{"compound": "CH2C(O)O* → CHC(O)O* + H* on Rh(211)", "method": "r2SCAN+rVV10//rev-vdW-DF2", "remark": "the same calculation in rev-vdW-DF2 missed its lab check; the slab's lower magnetic state isn't used", "intrinsic activation energy of the surface step, from the adsorbed reactant [eV]": 0.72}
{"compound": "HBr adsorbed on the clean β-Mo2N(001) surface", "system": "not dissociated, surface concentration 0.69E14 cm-2", "method": "RPBE", "remark": "the same calculation in r2SCAN+rVV10 missed its lab check; the surface is metastable, as it has a lower form; at best metastable, as a reacted form is lower in r2SCAN+rVV10", "Ead (negative values indicate attraction to the surface) [eV]": -0.05}
{"compound": "NH2/NH-terminated a-Si3N4 after NH2 → F exchange at 3.4 sites/nm² (rearranged structure)", "system": "reaction NH2(surface) + 1/2 F2(g) → F(surface) + 1/2 N2(g) + H2(g), lateral cell area of 1.16 nm²", "method": "RPBE//r2SCAN+rVV10", "remark": "not checked against measurements; its edge-sharing tetrahedra may be unusually reactive; one patch of a glass that a learned potential made", "mean energy change of the reaction on going from zero to this coverage [eV]": -2.86}
{"compound": "gaseous Co(OMe)2⁺", "system": "quintet, cation of: dimethoxocobalt", "method": "ωB97X-D3(BJ)", "Hirshfeld atomic charge of Co [e]": 0.86, "net Hirshfeld charge per methoxo group [e]": 0.07, "Hirshfeld spin population on the Co atom": 2.93, "Hirshfeld spin on each OCH3 ligand": 0.53}
{"compound": "IGZO (InGaZnO4)", "space_group": "P2/m, monoclinic", "system": "N_O center, Ga/Zn order: rows, net charge: 0, spin: 1/2, site: O, neighbors: 2 Ga + 2 Zn (avg. 2.03 Å), symmetry: ~Cs", "method": "r2SCAN on HSE06 geometries", "spin population summed over all Ga atoms [electrons]": -0.02, "spin population summed over all In atoms [electrons]": 0.00, "spin population summed over all N atoms [electrons]": 0.81, "spin population summed over all O atoms [electrons]": 0.17, "spin population summed over all Zn atoms [electrons]": 0.03}
{"compound": "sinoite (disilicon dinitride oxide)", "system": "Vac_Si center, charge -1, spin 1/2, about C1 symmetry, nucleus: Si with 1 O at 1.63 Å and 3 N at 1.71 to 1.74 Å, 1.71 Å from the atom with the most spin, the higher in isotropic coupling's size of 2 such", "method": "DD-PBE0 on HSE06 geometries", "remark": "this charge is never the stable one", "Voronoi atomic spin population ρ [electrons]": 0.005}
{"compound": "MoO2Cl2* → MoO2Cl* + Cl* on O-precovered, Si-terminated tetragonal MoSi2(112) (12.1 O/nm²)", "system": "simulation cell of 1.24 nm² in the surface plane", "method": "rev-vdW-DF2", "remark": "this method missed its lab check on clean surfaces' barriers; the layer has a lower arrangement that the search missed; the saddle has no imaginary mode on a rigid slab; the surface itself rearranges; the layer rearranges into a higher form than its reference, and a lower one may exist; may include a further rebuilding of the surface; DFT didn't follow the whole path; it binds differently on the clean surface", "transition-state destabilisation relative to the clean surface, both energies referenced to the gas (positive = less stable) [eV]": 3.92}
{"compound": "non-crystalline Al2O3 layer over a non-crystalline InGaZnO4 underlayer", "system": "Ga atom (bonded to 4 O at 1.83 to 1.89 Å; 2.6 Å from the defect's centre; 0.8 Å into the amorphous InGaZnO4 from the interface) at an O vacancy with added 2 H (charge +4; 1.8 Å into the amorphous InGaZnO4 from the interface) in a stack", "method": "r2SCAN ΔSCF on HSE06 geometries", "remark": "atoms' shifts narrowly missed their lab check; one small model of the interface; includes a wider rearrangement of the stack; atoms move off their sites; the passivant doesn't stay bonded at the defect; the defect has rebonded away from its first site", "Ga 2p core-level shift relative to the same atom in the defect-free structure [eV]": 1.22}